{"formula": "tetragonal SrCu2As2", "sg": "I4/mmm", "case": "Au-on-Cu substitution (Au_Cu), sublattice concentration 1/10", "xc": "DFT-PBEsol", "density of states within about 0.4 eV of the Fermi level [states/eV per atom]": 0.351}
{"formula": "tetragonal HfTaC2", "sg": "P-4m2", "xc": "DFT-PBEsol", "density [g/cm³]": 10.91, "mean distance to the nearest neighbour [Å]": 2.096, "mean distance from Hf to its 4 nearest neighbours [Å]": 2.160, "mean distance from Ta to its 4 nearest neighbours [Å]": 2.074, "experiment": "Ta0.5Hf0.5C (alloy, rock salt, Fm-3m): density 13.6 g/cm³ (X-ray diffraction)"}
{"formula": "monoclinic Hf2TiSnS8", "sg": "Cm", "case": "atomically thin sheet, layer number N = 1", "xc": "vdW-DF-cx", "electron affinity [eV]": 5.81}
{"formula": "BiSbTe3", "case": "atomically thin sheet", "xc": "DFT-HSE06", "calculated band gap [eV]": 1.13}